ωB97M-V/SMD//B3LYP-D4 with no outer waters gives [WO(O2)2(OH)2]2− in water (distorted pentagonal bipyramidal, singlet, ligand bound by 4 O; ligand, in any protonation state: peroxide) a lowest Wiberg bond order from W to the ligand's O of 0.60, a highest Wiberg bond order from W to the ligand's O of 0.66, a W–oxo Wiberg bond index of 1.64, a lowest Wiberg index between tungsten and a hydroxo ligand of 0.46 and a max Wiberg BO for W–hydroxo bonds of 0.61.